Calculated properties

- HfO2 (Pca21), Mg on Hf's site next to Ti on Hf's site, charge -1, spin 1/2, about C1 symmetry, nucleus: Hf with 7 O at 2.03 to 2.27 Å, 2.24 Å from the atom with the most spin: HSE06 (remark: this charge is never the stable one; the electron may be partly the host's own; the isotropic part lacks core polarization) ¹⁷⁷Hf Fermi contact hyperfine interaction -16.1 MHz, ¹⁷⁷Hf dipolar HFC A_dip (A∥ = A_iso + 2A_dip) -0.73 MHz